First-principles data

According to rev-vdW-DF2, PF3 on CO/Ir(111) at a precoverage of 5.6 CO/nm² (simulation cell of 1.61 nm² in the surface plane) (remark: this method missed its lab check on clean surfaces) has an E_ads (negative if bound) of -1.83 eV.
According to DFT (r2SCAN), a complex of a C antisite on the Si site and a C antisite on the Si site in 4H-carborundum (4H polytype, charge +2, C1 symmetry, local vibrational mode: the 3rd highest of 4 found about its light atoms) (remark: the structure may be metastable in r2SCAN; the structure changed as it relaxed; further local modes may be missing; may lie within the host's longitudinal optical band) has a share of the mode's kinetic energy (on the defect's C with the longer distance to its nearest C) of 0.52, a highest proportion of the mode's vibrational kinetic energy localised on any one of the 3 C neighbours 1.53 Å from the C of the defect of 0.14, a fraction of the mode's kinetic energy on one C atom 1.53 Å from the defect C (2nd largest among 3 such atoms) of 0.09, a KE_atom/KE_mode for C at 1.53 Å from the defect C (rank 3 of 3 such atoms, largest share first) of 0.09 and an angle of the motion from the c axis (for the defect's C with the longer distance to its nearest C) of 19 degrees.
At the DFT (r2SCAN) level, a Ga atom (bonded to 4 O; 2.42 Å from the defect) at interstitial H (charge -1; as a hydroxyl; nearest metals Zn at 2.1 Å, Ga at 2.4 Å, In at 2.5 Å, Zn at 2.6 Å and Zn at 2.7 Å) in glassy InGaZnO4 (remark: such values missed their lab check; a learned potential made the glass; metals trap two of the electrons, and in HSE06 such forms are almost never as stable as charge +1; includes a lasting rearrangement of the glass) shows a ⁷¹Ga C_Q of 12.0 MHz and an electric-field-gradient (EFG) asymmetry η of 0.44.
According to ωB97M-V//r²SCAN+rVV10, the reaction Zn* + 2 F* + 2 Sn(acac)2(g) → Zn vacancy + Zn(acac)2(g) + 2 SnF(acac)(g) at a top Zn atom (originally bonded to 4 F and 1 O) on fluorinated w-ZnO(10-10) (11.9 F/nm²) (lateral cell area of 1.34 nm²) (remark: r2SCAN+rVV10 missed its lab check on which materials etch; the surface is metastable, as it has a lower form) has a net reaction energy per atom removed of 1.22 eV.
According to PBEsol on rescaled r²SCAN geometries, a free-standing 2.99 nm thick (0001) film of Ru in P63/mmc (14 atomic layers, 300 K, current along [11-20]) (remark: not checked against measurements) has a conductance per unit width in the ballistic limit of 58.0 G₀/nm, an area-specific ballistic conductance G_bal/A of 1.51 ×10¹⁵ S/m², a Sharvin conductance per unit area relative to the bulk value of 1.03 and a conductivity relative to bulk at the same constant relaxation time of 0.924.
According to HSE06 on r²SCAN geometries, an O atom (bonded to 2 In and 1 Ga; 3.86 Å from the defect) at interstitial H (charge +1; as a hydroxyl; nearest metals In at 2.4 Å, In at 2.8 Å, In at 2.8 Å, In at 2.9 Å and Ga at 3.0 Å) in amorphous In-Ga-Zn oxide (In:Ga:Zn = 4:1:1) (remark: such values missed their lab check; a learned potential made the glass) has a C_Q(¹⁷O) of 5.27 MHz.
At the DFT (r2SCAN) level, an O vacancy in amorphous In-Ga-Zn oxide (In:Ga:Zn = 1:2:1) (171-atom sample no. 8) (remark: a learned potential made the glass; not checked against measurements; corrected for the glass's own relaxation) shows a long-range Em from the lowest-energy site in the +2 charge state of 1.30 eV.
According to PBE0-D3(BJ)//ωB97X-D3(BJ), the gas-phase dissociative electron attachment e⁻ + tBuBr → CH3CBrCH3 + CH3⁻ (parent molecule: tert-butyl bromide) (remark: not checked against measurements) has an Eth (thermochemical, 0 K) of 3.61 eV.